DFT results

Compound & Case & Theory & Remark & Si–Si distance between the attacked center and the leaving atom [Å] & Separation between the Si under attack and the incoming molecule's F [Å] & Separation of the migrating hydrogen from the molecule-derived fluorine [Å] & Distance of the transferred hydrogen atom from the leaving silicon atom [Å] \\
\hline
H$_{12}$Si$_{108}$ model of a-Si:H with 10% H & reaction Si-Si + HF → Si-F + H-Si of one molecule with one Si-Si bond, at one 2.36 Å bond picked as typical, with the attacked Si bonded to 4 Si, and the leaving Si to 4 Si at angles of 88°, 102° and 111° to the bond, in the product & r2SCAN+rVV10 & a learned potential made the glass; other bonds change too & 3.25 & 1.78 & 2.55 & 1.54 \\